DFT (r2SCAN) predicts that an In atom (bonded to 6 O at 2.08 to 2.39 Å) in amorphous In-Ga-Zn-O (In:Ga:Zn = 1:4:1) (defect-free, melt-quenched sample 8) (remark: such values missed their lab check, which had only other elements; a learned potential made the glass; the sign means little, as η is near 1) has a ¹¹⁵In NMR quadrupolar coupling parameter C_Q of -182 MHz and an asymmetry parameter of the nuclear quadrupole interaction of 0.99.